formula & symmetry & system & theory & remark & result \\
\hline
amorphous Al2O3 on amorphous In3GaZn2O8 & - & O vacancy with added S (charge 0; 0.4 Å into the amorphous Al2O3 from the interface; nearest its centre are S at 0.0 Å, Al at 2.3 Å and Al at 2.4 Å) in a stack & PBEsol on HSE06 geometries & atoms' shifts narrowly missed their lab check; one small model of the interface; includes a wider rearrangement of the stack & initial-state Al 2p binding-energy shift caused by the defect (one atom 2.3 Å from the defect's centre) 0.18 eV; initial-state Al 2p binding-energy shift caused by the defect (one atom 2.4 Å from the defect's centre, the lower in value of 2 sorts there) -0.36 eV; initial-state Al 2p binding-energy shift caused by the defect (one atom 2.4 Å from the defect's centre, the higher in value of 2 sorts there) -0.02 eV; initial-state Al 2p binding-energy shift caused by the defect (one atom 2.5 Å from the defect's centre) 0.22 eV; initial-state O 1s binding-energy shift caused by the defect (one atom 2.8 Å from the defect's centre) -0.18 eV; initial-state O 1s binding-energy shift caused by the defect (one atom 2.9 Å from the defect's centre, the 4th highest in value of 4 sorts there) -0.51 eV \\
α-Ga2O3 (R-3c) with Mo on 1.56% of the Ga sites (6.5×10²⁰ cm⁻³) & - & periodic array of neutral dopants, at the undoped r2SCAN lattice, no spin-orbit coupling & r2SCAN meta-GGA & not checked against measurements & dopant scattering potential for electrons (rms matrix element times cell volume, between states 0.59 Å⁻¹ apart and 1.04 eV from the band edge) 33 eV Å³ \\
Rh-Al compound RhAl & Pm-3m & Cr diffusing by the vacancy mechanism, Rh-site substitutional–vacancy pair, vacancy also on the Rh site & optB86b-vdW on r2SCAN geometries & not checked against measurements; an upper bound; activation energies built on it missed their lab check & migration barrier (in all three dimensions) 3.38 eV; top of the highest hop in which the guest moves (above the lowest guest-vacancy pair) 3.00 eV \\
H2O adsorbed on Ru(0001) precovered with 5.9 C2H5 per nm² & - & 1.02 nm² cell & rev-vdW-DF2 & this method missed its lab check on clean surfaces & adsorption energy (negative if bound) -0.20 eV \\